DFT results

| crystal | space group | method | remark | alloy formation enthalpy from the P6̄2m parent compounds TaC and NbC [meV atom⁻¹] |
|---|---|---|---|---|
| TaNb₂C₃ | P6̄2c, no. 190 | rSCAN | doubtful: it includes the strain energy of another functional's geometry | -15.13 |